| Formula | Space group | System | Functional | Remark | Result |
|---|---|---|---|---|---|
| InSbSe2 | R-3m | (11-20) surface, 14.6 Å film | r2SCAN | - | average nearest-neighbor distance 2.847 Å; separation of the film's two opposite outermost atomic planes 12.98 Å; shortest interatomic contact 2.685 Å |
| (0001)-oriented Co2AlGe2 surface | P-3m1, #164 | film thickness 14.1 Å | r2SCAN | - | average nearest-neighbor distance 2.370 Å; separation of the film's two opposite outermost atomic planes 12.65 Å; shortest interatomic contact 2.334 Å |
| Ti6Al2O | - | (0001) film, about 9 Å thick (on the ordered crystal's own axes), with Zr for the outermost Ti | PBEsol | - | average nearest-neighbor distance 2.277 Å; thickness between the outermost atoms 7.429 Å; nearest-neighbour separation between a substitutional atom and the host film 2.227 Å |
| (101)-oriented Ni3CuAl2 surface | P4/mmm, #123 | film thickness 8.2 Å | r2SCAN | - | average nearest-neighbor distance 2.400 Å; separation of the film's two opposite outermost atomic planes 7.021 Å; shortest interatomic contact 2.312 Å |
| (100)-oriented HfVGa surface | P4/nmm, #129 | film thickness 3.7 Å | r2SCAN | - | average nearest-neighbor distance 2.566 Å; separation of the film's two opposite outermost atomic planes 2.293 Å; shortest interatomic contact 2.420 Å |
| (010)-oriented Fe5Ga surface | C2/m, #12 | film thickness 8.0 Å | r2SCAN | - | average nearest-neighbor distance 2.442 Å; separation of the film's two opposite outermost atomic planes 6.337 Å; shortest interatomic contact 2.414 Å |
| MgRhZn | - | (001) film, about 14 Å thick (on the ordered crystal's own axes), with Cd for the outermost Mg | PBEsol | - | average nearest-neighbor distance 2.585 Å; thickness between the outermost atoms 11.70 Å; nearest-neighbour separation between a substitutional atom and the host film 2.751 Å |
| (0001)-oriented CrCo3 surface | P63/mmc, #194 | film thickness 7.8 Å | PBEsol | doubtful | average nearest-neighbor distance 2.375 Å; separation of the film's two opposite outermost atomic planes 5.834 Å; shortest interatomic contact 2.369 Å |
| diarsenic triselenide | C2/m, #12 | 2D sheet, 1-layer slab | r²SCAN+D3(BJ) | - | average nearest-neighbor distance 2.471 Å; thickness between the outermost atoms 5.923 Å; lattice parameter along the a axis 3.720 Å; lattice parameter b 9.530 Å |
| (100)-oriented Cr2As surface | P4/nmm, #129 | film thickness 7.0 Å | PBEsol | - | average nearest-neighbor distance 2.361 Å; separation of the film's two opposite outermost atomic planes 5.785 Å; shortest interatomic contact 2.249 Å |
| (100)-oriented ThRuSi3 surface | I4mm, #107 | film thickness 6.3 Å | r2SCAN | - | average nearest-neighbor distance 2.499 Å; separation of the film's two opposite outermost atomic planes 4.356 Å; shortest interatomic contact 2.278 Å |
| (110)-oriented LaY5Al4 surface | P4/mmm, #123 | film thickness 7.5 Å | r2SCAN | - | average nearest-neighbor distance 3.135 Å; shortest interatomic contact 3.011 Å |
| (100)-oriented MgHf2In3 surface | Cmmm, #65 | film thickness 4.2 Å | r2SCAN | - | average nearest-neighbor distance 2.961 Å; separation of the film's two opposite outermost atomic planes 2.357 Å; shortest interatomic contact 2.810 Å |
| (110)-oriented ordered Sr0.5Ca0.5Ga surface | Amm2, #38 | film thickness 9.1 Å | PBEsol | - | average nearest-neighbor distance 2.847 Å; separation of the film's two opposite outermost atomic planes 7.669 Å; shortest interatomic contact 2.598 Å |
| 2H-CuAlO2 | P63/mmc | (10-10) surface, 9.9 Å film | HSE06 | - | average nearest-neighbor distance 1.851 Å; separation of the film's two opposite outermost atomic planes 9.214 Å; shortest interatomic contact 1.809 Å |
| (100)-oriented Au2Ag3Zn6 surface | C2/m, #12 | film thickness 12.5 Å | r2SCAN | - | average nearest-neighbor distance 2.611 Å; separation of the film's two opposite outermost atomic planes 10.44 Å; shortest interatomic contact 2.557 Å |
| HfNi2As2 | P-3m1 | (11-20) surface, 7.9 Å film | r2SCAN | - | average nearest-neighbor distance 2.361 Å; separation of the film's two opposite outermost atomic planes 6.316 Å; shortest interatomic contact 2.247 Å |
| (10-10)-oriented Hf2CrB6 surface | P6/mmm, #191 | film thickness 13.8 Å | PBEsol | - | average nearest-neighbor distance 1.952 Å; separation of the film's two opposite outermost atomic planes 12.38 Å; shortest interatomic contact 1.639 Å |
| (010)-oriented ZrCuSn surface | Pnma, #62 | film thickness 6.5 Å | r2SCAN | - | average nearest-neighbor distance 2.678 Å; separation of the film's two opposite outermost atomic planes 4.765 Å; shortest interatomic contact 2.589 Å |
| nickel monoselenide | P-3m1, #164 | 2D sheet, N = 2 layers | r²SCAN+rVV10 | - | average nearest-neighbor distance 2.304 Å; thickness between the outermost atoms 9.494 Å; average spacing between adjacent layers 6.291 Å |
| (0001)-oriented BaMo3Te3 surface | P63/m, #176 | film thickness 4.6 Å | r2SCAN | - | average nearest-neighbor distance 2.745 Å; separation of the film's two opposite outermost atomic planes 2.736 Å; shortest interatomic contact 2.462 Å |
| (110)-oriented ordered SrS0.25Se0.75 surface | P2/c, #13 | film thickness 11.0 Å | HSE06 | - | average nearest-neighbor distance 2.979 Å; separation of the film's two opposite outermost atomic planes 9.869 Å; shortest interatomic contact 2.831 Å |
| La2Fe2Al2C | C2/m | (010) surface, 10.5 Å film | r2SCAN | - | average nearest-neighbor distance 2.194 Å; separation of the film's two opposite outermost atomic planes 8.360 Å; shortest interatomic contact 1.729 Å |
| (110)-oriented Zr5Fe4Co surface | P4/mmm, #123 | film thickness 4.4 Å | r2SCAN | - | average nearest-neighbor distance 2.528 Å; separation of the film's two opposite outermost atomic planes 2.573 Å; shortest interatomic contact 2.512 Å |
| Zr2O | P-3m1 | (11-20) surface, 8.2 Å film | r2SCAN | - | average nearest-neighbor distance 2.173 Å; separation of the film's two opposite outermost atomic planes 6.430 Å; shortest interatomic contact 2.119 Å |
| CaAlF6 | Fm-3m | (001) surface, 12.1 Å film | r2SCAN | - | average nearest-neighbor distance 1.844 Å; separation of the film's two opposite outermost atomic planes 11.71 Å; shortest interatomic contact 1.785 Å |
| (11-20)-oriented Ag3Cu4 surface | R-3m, #166 | film thickness 6.8 Å | r2SCAN | - | average nearest-neighbor distance 2.532 Å; separation of the film's two opposite outermost atomic planes 5.939 Å; shortest interatomic contact 2.366 Å |
| (100)-oriented HfAg3 surface | P4/nmm, #129 | film thickness 4.8 Å | r2SCAN | - | average nearest-neighbor distance 2.853 Å; separation of the film's two opposite outermost atomic planes 3.751 Å; shortest interatomic contact 2.818 Å |
| (100)-oriented HoPd2Si2 surface | I4/mmm, #139 | film thickness 4.1 Å | PBEsol | - | average nearest-neighbor distance 2.475 Å; separation of the film's two opposite outermost atomic planes 2.373 Å; shortest interatomic contact 2.373 Å |
| (110)-oriented RuCoCu2 surface | P4/mmm, #123 | film thickness 5.3 Å | PBEsol | - | average nearest-neighbor distance 2.445 Å; separation of the film's two opposite outermost atomic planes 3.506 Å; shortest interatomic contact 2.378 Å |
| (100)-oriented K2AgAuS2 surface | C2/m, #12 | film thickness 12.1 Å | HSE06 | - | average nearest-neighbor distance 2.633 Å; separation of the film's two opposite outermost atomic planes 13.97 Å; shortest interatomic contact 2.308 Å |
| (110)-oriented Mn2Fe3Pt2Ni3 surface | P4mm, #99 | film thickness 7.3 Å | r2SCAN | not the ground state | average nearest-neighbor distance 2.485 Å; separation of the film's two opposite outermost atomic planes 6.475 Å; shortest interatomic contact 2.267 Å |